Simulation summary

r2SCAN gives barium silver antimonide (Ba₂AgSb) in R3m a theoretical density of 4.699 g/cm³, a mean nearest-neighbour (NN) spacing of 3.468 Å, an a-axis length of 4.999 Å, a length of lattice vector c of 24.71 Å and an average of the 6 shortest interatomic distances from the Sb site of 3.422 Å.

r2SCAN predicts that copper silver antimonide (CuAgSb) in P4/nmm has a theoretical density of 8.784 g/cm³, a mean nearest-neighbour (NN) spacing of 2.663 Å, an a-axis length of 4.109 Å, a length of lattice vector c of 6.563 Å and an average of the 9 shortest interatomic distances from the Cu site of 2.820 Å.

r2SCAN gives LaAgGa₂Al intermetallic in Imm2 a theoretical density of 6.639 g/cm³, a mean nearest-neighbour (NN) spacing of 2.702 Å, an a-axis length of 4.300 Å, a cell length b of 4.337 Å, a length of lattice vector c of 11.08 Å and an average of the 5 shortest interatomic distances from the Ag site of 2.578 Å.

r2SCAN+rVV10 predicts that Sn3GeO4 in I4mm has a theoretical density of 6.266 g/cm³, a mean nearest-neighbour (NN) spacing of 2.120 Å, an a-axis length of 5.275 Å, a length of lattice vector c of 9.387 Å, an avg. distance from Sn to its 4 NNs of 2.213 Å and an avg. distance from Ge to its 4 NNs of 2.065 Å.

r2SCAN predicts that silver hafnium chloride (Ag₂HfCl₆) in R-3 has a theoretical density of 4.460 g/cm³, a mean nearest-neighbour (NN) spacing of 2.494 Å, an a-axis length of 6.673 Å, a length of lattice vector c of 17.58 Å and an average of the 6 shortest interatomic distances from the Hf site of 2.460 Å.

r2SCAN predicts that MgAuZn intermetallic in Imma has a theoretical density of 9.220 g/cm³, a mean nearest-neighbour (NN) spacing of 2.739 Å, an a-axis length of 5.099 Å, a cell length b of 5.490 Å, a length of lattice vector c of 7.377 Å and an average of the 12 shortest interatomic distances from the Au site of 2.861 Å.

r2SCAN predicts that tantalum tungsten titanium carbide (TaWTi₂C₄) in Pmm2 has a theoretical density of 9.686 g/cm³, a mean nearest-neighbour (NN) spacing of 2.192 Å, an a-axis length of 2.995 Å, a cell length b of 5.581 Å, a length of lattice vector c of 5.217 Å and an average of the 6 shortest interatomic distances from the Ti site of 2.245 Å.

PBEsol predicts that LaGdLu₂Co₄Si₄ in Imm2 has a theoretical density of 8.102 g/cm³, a mean nearest-neighbour (NN) spacing of 2.493 Å, an a-axis length of 5.473 Å, a cell length b of 5.479 Å, a length of lattice vector c of 13.59 Å and an avg. distance from La to its 18 NNs of 3.374 Å.

r2SCAN gives beta-cristobalite silicon dioxide in I-42d a theoretical density of 2.213 g/cm³, a mean nearest-neighbour (NN) spacing of 1.613 Å, an a-axis length of 4.962 Å, a length of lattice vector c of 7.325 Å and an avg. distance from O to its 2 NNs of 1.613 Å. Experiment gives it a = 5.07, c = 7.17 Å (β-cristobalite). Experiment gives SiO2 (phase not stated) a density of 2.6 g/cm³ (not fused silica).

r2SCAN gives SrCuSbF in P4/nmm a theoretical density of 5.867 g/cm³, a mean nearest-neighbour (NN) spacing of 2.545 Å, an a-axis length of 4.044 Å, a length of lattice vector c of 10.10 Å and an average of the 4 shortest interatomic distances from the Sb site of 2.618 Å.

r2SCAN predicts that Sc2HfPt2 in P-3m1 has a theoretical density of 10.69 g/cm³, a mean nearest-neighbour (NN) spacing of 2.791 Å, an a-axis length of 4.532 Å, a length of lattice vector c of 5.752 Å and an average of the 11 shortest interatomic distances from the Pt site of 2.935 Å.

r2SCAN gives Al₈P₇As in P3m1 a theoretical density of 2.528 g/cm³, a mean nearest-neighbour (NN) spacing of 2.379 Å, an a-axis length of 3.884 Å, a length of lattice vector c of 25.53 Å and an average of the 4 shortest interatomic distances from the Al site of 2.383 Å.

r2SCAN predicts that Rb₄KAgTe₂H₂ in I4/mmm has a theoretical density of 3.912 g/cm³, a mean nearest-neighbour (NN) spacing of 2.764 Å, an a-axis length of 8.025 Å, a length of lattice vector c of 9.833 Å, an avg. distance from K to its 2 NNs of 3.154 Å and an avg. distance from Ag to its 2 NNs of 1.763 Å.

r2SCAN predicts that Ba₂AgCuBi₂ intermetallic in P-6m2 has a theoretical density of 7.394 g/cm³, a mean nearest-neighbour (NN) spacing of 3.093 Å, an a-axis length of 4.865 Å, a length of lattice vector c of 9.467 Å and an average of the 3 shortest interatomic distances from the Bi site of 2.809 Å.

r2SCAN gives lithium aluminum selenide (LiAlSe₂) in I-42d a theoretical density of 3.435 g/cm³, a mean nearest-neighbour (NN) spacing of 2.436 Å, an a-axis length of 5.870 Å, a length of lattice vector c of 10.77 Å and an average of the 4 shortest interatomic distances from the Li site of 2.557 Å.

r2SCAN gives Ba₂Mg₂As₂O in I4/mmm a theoretical density of 4.894 g/cm³, a mean nearest-neighbour (NN) spacing of 2.566 Å, an a-axis length of 4.431 Å, a length of lattice vector c of 16.90 Å and an average of the 2 shortest interatomic distances from the Mg site of 2.216 Å.

r2SCAN gives gallium indium aluminum nitride (GaIn₂AlN₄) in Cmmm a theoretical density of 7.108 g/cm³, a mean nearest-neighbour (NN) spacing of 2.086 Å, an a-axis length of 6.254 Å, a cell length b of 9.175 Å, a length of lattice vector c of 3.113 Å and an average of the 6 shortest interatomic distances from the Ga site of 2.290 Å.

PBEsol predicts that α-LiGaO2 in R-3m has a theoretical density of 5.105 g/cm³, a mean nearest-neighbour (NN) spacing of 2.036 Å and an avg. distance from Li to its 2 NNs of 2.138 Å. Experiment gives LiGaO2 (orthorhombic, class 2mm, Pna21) a density of 4.19 g/cm³.

r2SCAN predicts that Mg₂Be₃S₄Se in Imm2 has a theoretical density of 2.603 g/cm³, a mean nearest-neighbour (NN) spacing of 2.219 Å, an a-axis length of 3.648 Å, a cell length b of 3.669 Å, a length of lattice vector c of 26.97 Å and an average of the 4 shortest interatomic distances from the Be site of 2.175 Å.

PBEsol predicts that AuAsS₂ in P-1 has a theoretical density of 5.997 g/cm³, a mean nearest-neighbour (NN) spacing of 2.284 Å, an a-axis length of 5.289 Å, a cell length b of 6.100 Å, a length of lattice vector c of 6.211 Å and an avg. distance from As to its 4 NNs of 2.438 Å.

r2SCAN gives AgHg2InTeSe3 in Cm a theoretical density of 6.787 g/cm³, a mean nearest-neighbour (NN) spacing of 2.658 Å, an a-axis length of 8.861 Å, a cell length b of 8.855 Å, a length of lattice vector c of 7.557 Å and a β (conventional cell) of 125.4 °.

r2SCAN gives CaAgIn₅ intermetallic in P4/mmm a theoretical density of 6.831 g/cm³, a mean nearest-neighbour (NN) spacing of 2.989 Å, an a-axis length of 4.824 Å, a length of lattice vector c of 7.543 Å and an average of the 8 shortest interatomic distances from the Ag site of 2.880 Å.

PBEsol predicts that copper tin antimonide (Cu₂SnSb) in R-3m has a theoretical density of 8.034 g/cm³, a mean nearest-neighbour (NN) spacing of 2.671 Å, an a-axis length of 4.021 Å, a length of lattice vector c of 16.27 Å and an average of the 6 shortest interatomic distances from the Cu site of 2.690 Å.

r2SCAN predicts that CdIn₂TeSSe₂ in P1 has a theoretical density of 5.149 g/cm³, a mean nearest-neighbour (NN) spacing of 2.580 Å, an a-axis length of 5.979 Å, a cell length b of 6.017 Å, a length of lattice vector c of 7.164 Å and an avg. distance from S to its 3 NNs of 2.520 Å.

r2SCAN gives Be2Zn4Se4STe in P1 a theoretical density of 4.931 g/cm³, a mean nearest-neighbour (NN) spacing of 2.322 Å, an a-axis length of 6.452 Å, a cell length b of 6.736 Å, a length of lattice vector c of 6.741 Å and an average of the 4 shortest interatomic distances from the Be site of 2.298 Å.

r2SCAN gives Ti3TaNb2Mo3Al3 in Cmm2 a theoretical density of 7.423 g/cm³, a mean nearest-neighbour (NN) spacing of 2.745 Å, an a-axis length of 4.624 Å, a cell length b of 13.87 Å, a length of lattice vector c of 6.133 Å and an avg. distance from Nb to its 14 NNs of 2.966 Å.

r2SCAN gives Hf₄Nb₄Ni₃Pd intermetallic in I4mm a theoretical density of 11.09 g/cm³, a mean nearest-neighbour (NN) spacing of 2.687 Å, an a-axis length of 4.750 Å, a length of lattice vector c of 18.16 Å, an avg. distance from Pd to its 14 NNs of 2.951 Å and an avg. distance from Ni to its 14 NNs of 2.940 Å.

r2SCAN gives MnFe2Ga3 in Cmmm a theoretical density of 6.776 g/cm³, a mean nearest-neighbour (NN) spacing of 2.509 Å, an a-axis length of 4.994 Å, a cell length b of 8.800 Å, a length of lattice vector c of 4.192 Å and an average of the 6 shortest interatomic distances from the Ga site of 2.540 Å.

r2SCAN predicts that Zn₂Hg₂SSe₃ in P3m1 has a theoretical density of 6.616 g/cm³, a mean nearest-neighbour (NN) spacing of 2.466 Å, an a-axis length of 4.122 Å, a length of lattice vector c of 13.66 Å and an average of the 4 shortest interatomic distances from the Zn site of 2.470 Å.

r2SCAN gives sodium vanadium hydride (Na₃VH₆) in R-3 a theoretical density of 1.784 g/cm³, a mean nearest-neighbour (NN) spacing of 1.931 Å, an a-axis length of 5.528 Å, a length of lattice vector c of 13.29 Å and an average of the 6 shortest interatomic distances from the V site of 1.780 Å.

r2SCAN gives manganese arsenide (MnAs₄) in P-1 a theoretical density of 6.520 g/cm³, a mean nearest-neighbour (NN) spacing of 2.372 Å, an a-axis length of 5.535 Å, a cell length b of 6.239 Å, a length of lattice vector c of 6.266 Å and an avg. distance from As to its 4 NNs of 2.440 Å.

r2SCAN predicts that In₇P₄Sb₃ in R3m has a theoretical density of 5.174 g/cm³, a mean nearest-neighbour (NN) spacing of 2.627 Å, an a-axis length of 4.370 Å, a length of lattice vector c of 75.28 Å and an average of the 4 shortest interatomic distances from the In site of 2.684 Å.